Computed values

At the r²SCAN level, ZnAgSr (space group Pnma) shows a principal component of the electric field gradient at the strontium site of 0.74 ×10²¹ V/m², a Sr-site field-gradient asymmetry parameter of 0.25, a magnitude of C$_{Q}$(Sr) of 5.45 MHz, a position of the highest-frequency peak in the strontium NQR spectrum of 0.904 MHz, a principal component of the electric field gradient at the silver site of 4.25 ×10²¹ V/m² and an Ag-site field-gradient asymmetry parameter of 0.03.